Simulation summary

Within r²SCAN+rVV10, Al₄Ni₃Ti in #139 is found to have a theoretical Eg of 0.0 eV.

Within MACE-MPA-0 (machine-learned potential), Pb₄Sr₄S₄Te₃Se in #160 is found to have a shear modulus (VRH average) of 21.81 GPa, a Young's modulus (Voigt–Reuss–Hill average) of 54.72 GPa, an elastic stiffness constant C11 of 65.64 GPa, an elastic stiffness constant C12 of 20.87 GPa, an elastic stiffness constant C13 of 26.12 GPa and an elastic stiffness constant C33 of 56.92 GPa.

Chromium on the silicon site in D03 Fe₃Si (1 in 8) was studied in PBEsol (remark: doubtful), where its electronic density of states near the Fermi level (within about 0.4 eV) equals 0.927 states/eV per atom, its spin polarization ratio near the Fermi energy equals 19.41 %, its net spin magnetization integrated over the cell equals 36.84 μB and its maximum site-projected spin moment equals 2.528 μB.

Within HSE12, Sb substituting for Bi in LuBiO3 in Pnma (25% Sb) is found to have a theoretical widest gap in the density of states around EF of 4.239 eV and a theoretical energy gap between occupied and unoccupied states of 4.239 eV.

the Nb₂TaTiC₃(11-20) surface in #160 (4.7 Å film) was studied in r²SCAN+SOC, where its electronic density of states near the Fermi level (within about 0.2 eV) equals 0.597 states/eV per atom.

SnPb₄Se₂Te₃ in #44 was studied in optB88-vdW, where its theoretical minimum direct band gap equals 0.456 eV.

Within HSE06, a neutral germanium antisite on the selenium site (site 1 of 3) in La₈GeSe₇ in #139 (32-atom cell) is found to have an electronic density of states near the Fermi level (within about 0.4 eV) of 0.390 states/eV per atom.

Germanium on the nickel site in CuAl2-type NiTa₂ (12.5% Ge) was studied in rev-vdW-DF2, where its electronic density of states near the Fermi level (within about 0.4 eV) equals 0.882 states/eV per atom.

the In₃Rh₂(0001) surface in #164 (5.5 Å film) was studied in r²SCAN+SOC, where its work function equals 4.5 eV.

Lu substituting for Ti in tetragonal SrTiO3 in I4/mcm (1 in 8) was studied in r2SCAN (remark: doubtful: the moment doesn't fit the electron count, so bands are partly filled on this k-mesh), where its net spin magnetization integrated over the cell equals 0.832 μB and its maximum site-projected spin moment equals 0.051 μB.

MoTi₃C₄ in #12 was studied in PET-OMat-S (machine-learned potential) (remark: without LO-TO splitting), where its highest phonon wavenumber at q = 0 (without LO–TO splitting) equals 708 cm⁻¹.

Within r2SCAN, gold on the mercury site (next to 4 Te) in Hg₂CdSTe₂ in #44 (1 in 10) is found to have a substitution energy of 0.8 eV.

Cadmium on the indium site (site 2 of 2) in epsilon-InSe (1 in 16) was studied in r²SCAN+D3(BJ) (remark: doubtful: the moment doesn't fit the electron count, so bands are partly filled on this k-mesh), where its net spin magnetization integrated over the cell equals 0.556 μB and its maximum site-projected spin moment equals 0.039 μB.

Within r2SCAN, bromine on the iodine site in ScNa₂O₆I in #148 (1 in 4) is found to have a unit cell dimension a of 5.452 angstrom, a lattice parameter c of 13.35 angstrom, an average distance from the dopant site to its 6 nearest neighbors of 1.788 angstrom and a ΔV/V (per-atom volumes) of -1.675 %.

The neutral platinum vacancy (next to 2 S and 4 Se) in a sheet of Pt₂SSe₃ (24-atom cell) was studied in PBEsol, where its theoretical widest gap in the density of states around EF equals 0.303 eV and its theoretical energy gap between occupied and unoccupied states equals 0.303 eV.

Tantalum on the titanium site in MoTi₂Sb in #123 (1 in 16) was studied in r²SCAN+D3(BJ)-ATM+SOC, where its electronic density of states near the Fermi level (within about 0.4 eV) equals 0.638 states/eV per atom.

Within HLE17, In₇P₆Sb in #1 is found to have a theoretical widest gap in the density of states around EF of 0.230 eV and a theoretical energy gap between occupied and unoccupied states of 0.230 eV.

N substituting for O in NaO in P63/mmc (1 in 16) was studied in PBEsol, where its net spin magnetization integrated over the cell equals 1 μB and its maximum site-projected spin moment equals 0.384 μB.

Within PBEsol, the GaAu₂Y₃(1 1 0) surface in #123 (7.5 Å film) is found to have an electronic density of states near the Fermi level (within about 0.2 eV) of 0.935 states/eV per atom.

Within PBEsol, Sb substituting for Ge in Mg3ZnGe2O8 in R-3m (1 in 4) (remark: doubtful) is found to have a net spin magnetization integrated over the cell of 0.121 μB and a maximum site-projected spin moment of 0.025 μB.

Within LDA, neutral copper at an interstitial site in Pb₅SSe₂Te₂ in #12 (30-atom cell) is found to have a theoretical widest gap in the density of states around EF of 0.436 eV and a theoretical energy gap between occupied and unoccupied states of 0.000 eV.

Within LDA+U, a sheet of MnAs2F12 in P-1 (2 layers) is found to have a cleavage energy of 0.3 J/m2.

The (010) surface of Y2PdGe in Amm2 (3.9 Å film) was studied in PBEsol, where its surface energy σ equals 1.4 J/m2.

Within r2SCAN, a neutral Li interstitial in LaY3O6 in R3 (30-atom cell) is found to have a maximum atomic displacement in the host lattice of 0.427 angstrom.